{"formula": "ML WSe2", "case": "one impact of a neutral 25 eV Ar atom, perpendicular impact, aimed 1.12 Å laterally from a surface Se at the very top and 1.16 Å from a W atom 1.7 Å beneath the top, 0 K slab", "xc": "r2SCAN molecular dynamics", "remark": "one trajectory, not a mean", "kinetic energy of the retained atoms at the end of the 495 fs run [eV]": 7.41, "final potential energy gain after 495 fs [eV]": 8.61, "energy transferred to the surrounding solid, modelled by damping, over the full 495 fs trajectory [eV]": 2.68}
{"formula": "initially bare Cu(111) after adding 9.1 Cl per nm²", "case": "one impact of a neutral 15 eV Ar atom, 0° incidence (along the normal), aimed 0.1 Å from the top Cu atom, passing an Cl 1.6 Å above the top at 1.83 Å and another Cl 1.6 Å above the top at 1.97 Å, slab temperature 0 K", "xc": "r2SCAN molecular dynamics", "remark": "the adsorbed layer starts crowded, so much of this may come from its strain's release; one trajectory, not a mean", "kinetic energy of the retained atoms at the end of the 374 fs run [eV]": 3.82, "final potential energy gain after 374 fs [eV]": 4.26, "energy transferred to the surrounding solid, modelled by damping, over the full 374 fs trajectory [eV]": 6.51}